DFT results

DFT-PBEsol run on ordered Mg0.25Zn0.75O in Cm, +2.4% biaxial strain in the (100) plane finished: longest Zn bond length in the first coordination shell = 2.008 Å, relative change in the (100) interplanar spacing = -2.789 %
DFT-PBE run on CdZn3Te4 in Amm2, +0.8% uniaxial strain along [001] finished: longest Zn bond length in the first coordination shell = 2.716 Å, mean lateral strain ε_lat = -0.285 %
DFT-PBEsol run on Mg2CdZnO4 in Pm, +0.8% biaxial strain in the (001) plane finished: longest Zn bond length in the first coordination shell = 2.015 Å, relative change in the (001) interplanar spacing = -0.879 %
DFT (LDA) run on CdZnV2O7 in C2, +1.5% biaxial strain in the (001) plane finished: longest Zn bond length in the first coordination shell = 2.122 Å, relative change in the (001) interplanar spacing = -1.773 %
DFT (r2SCAN) run on orthorhombic ZnSb in Pbca, -1% uniaxial strain along [100] finished: longest Zn bond length in the first coordination shell = 2.840 Å, mean lateral strain ε_lat = 0.242 %
DFT-PBE run on Ag6ZnSi in Pmm2 finished: longest Zn bond length in the first coordination shell = 3.019 Å
DFT-PBEsol run on Mg5ZnO6 in Cmmm, -1% biaxial strain in the (001) plane finished: longest Zn bond length in the first coordination shell = 2.126 Å, relative change in the (001) interplanar spacing = 0.726 %
DFT-PBEsol run on ordered Hg0.2Zn0.8S0.6Se0.4 in Cm, +1% biaxial strain in the (0001) plane finished: longest Zn bond length in the first coordination shell = 2.444 Å, relative change in the (0001) interplanar spacing = -0.680 %
DFT-PBEsol run on ordered Cd0.5Zn0.5WO4 in P2, -3% biaxial strain in the (010) plane finished: longest Zn bond length in the first coordination shell = 2.374 Å, relative change in the (010) interplanar spacing = 3.943 %
DFT-PBE run on ZnPdO2 in Pmna, -1% biaxial strain in the (010) plane finished: longest Zn bond length in the first coordination shell = 2.034 Å, relative change in the (010) interplanar spacing = 1.573 %
DFT-PBE run on ordered Mg0.5Zn0.5Te0.25Se0.75 in Fmm2, +0.75% biaxial strain in the (001) plane finished: longest Zn bond length in the first coordination shell = 2.661 Å, relative change in the (001) interplanar spacing = -0.909 %
DFT-PBE run on ZnCdO2 in Cm, +1% biaxial strain in the (010) plane finished: longest Zn bond length in the first coordination shell = 2.053 Å, relative change in the (010) interplanar spacing = -1.163 %
DFT (r2SCAN) run on Na6ZnSn2 in C2/m, -0.8% biaxial strain in the (010) plane finished: longest Zn bond length in the first coordination shell = 2.558 Å, relative change in the (010) interplanar spacing = 0.305 %
PBE+D3(BJ) run on SnZnO2 in Pm, at 2 GPa finished: longest Zn bond length in the first coordination shell = 2.120 Å, relative change in volume ΔV/V_0 = -3.542 %
DFT-PBE run on ordered ZnSn0.5Ge0.5N2 in Pc, -1.5% biaxial strain in the (010) plane finished: longest Zn bond length in the first coordination shell = 2.118 Å, relative change in the (010) interplanar spacing = 1.173 %
DFT-PBEsol run on ordered Mg0.4Zn0.6O in Imm2, +1% biaxial strain in the (010) plane finished: longest Zn bond length in the first coordination shell = 1.993 Å, relative change in the (010) interplanar spacing = -0.891 %
DFT-PBEsol run on ordered Mg0.75Zn0.25O in Pmmm, -2% uniaxial strain along [100] finished: longest Zn bond length in the first coordination shell = 2.126 Å, mean lateral strain ε_lat = 0.445 %
DFT-PBE run on MgCdZnO3 in Cm, -1.5% biaxial strain in the (001) plane finished: longest Zn bond length in the first coordination shell = 2.030 Å, relative change in the (001) interplanar spacing = 1.558 %
DFT (r2SCAN) run on brannerite-type ZnV2O6 in C2/m, -2.4% biaxial strain in the (001) plane finished: longest Zn bond length in the first coordination shell = 2.174 Å, relative change in the (001) interplanar spacing = 4.363 %
DFT (r2SCAN) run on Cd3ZnSe4 in Pm, +2.4% uniaxial strain along [100] finished: longest Zn bond length in the first coordination shell = 2.518 Å, mean lateral strain ε_lat = -0.715 %
DFT (r2SCAN) run on LaZn2 in Imma, at 6 GPa finished: longest Zn bond length in the first coordination shell = 2.617 Å, relative change in volume ΔV/V_0 = -10.39 %
DFT-PBEsol run on ordered Hg0.25Zn0.75Se0.5Te0.5 in Pmm2, +1% uniaxial strain along [100] finished: longest Zn bond length in the first coordination shell = 2.614 Å, mean lateral strain ε_lat = -0.315 %
DFT-PBEsol run on Mg2ZnO3 in Immm, +3% biaxial strain in the (001) plane finished: longest Zn bond length in the first coordination shell = 2.178 Å, relative change in the (001) interplanar spacing = -1.560 %
DFT-PBEsol run on Zn3S2Se in Imm2, -1% biaxial strain in the (010) plane finished: longest Zn bond length in the first coordination shell = 2.432 Å, relative change in the (010) interplanar spacing = 0.794 %